[HSE06 (relaxed in HSE06) + transition-state theory with r2SCAN prefactors] an O vacancy in amorphous Ga-Zn oxide (Ga:Zn = 1:1), mean over sites (remark: a learned potential made the glass; not checked against measurements): log10 k_hop(100 °C) in s⁻¹, minimum-E_m vacancy jump, vacancy charge +2 = 2.2
[HSE06 (relaxed in HSE06) + transition-state theory with r2SCAN prefactors] H interstitial in amorphous In-Ga-Sn-O (In:Ga:Sn = 4:1:1), mean value over the sites (remark: a learned potential made the glass; not checked against measurements; in r2SCAN it would probably ionise first at most sites): base-10 logarithm of the transition-state-theory rate (per second) of the lowest-barrier H hop between metal neighbors, q = -1, 100 °C = 2.1, base-10 logarithm of the transition-state-theory rate (per second) of the lowest-barrier H hop between metal neighbors, q = -1, 250 °C = 5.3, base-10 logarithm of the transition-state-theory rate (per second) of the lowest-barrier H hop between metal neighbors, q = -1, 400 °C = 7.1
[r2SCAN + transition-state theory] H_i in a-In-Mg-O (In:Mg = 5:1), mean value over the sites (remark: a learned potential made the glass; not checked against measurements; in r2SCAN it would probably ionise first at some sites; leaves out hops that are too fast for the theory, which lowers the mean): base-10 logarithm of the transition-state-theory rate (per second) of the lowest-barrier H hop between metal neighbors, q = -1, 100 °C = 2.8, base-10 logarithm of the transition-state-theory rate (per second) of the lowest-barrier H hop between metal neighbors, q = -1, 250 °C = 5.7, base-10 logarithm of the transition-state-theory rate (per second) of the lowest-barrier H hop between metal neighbors, q = -1, 400 °C = 7.3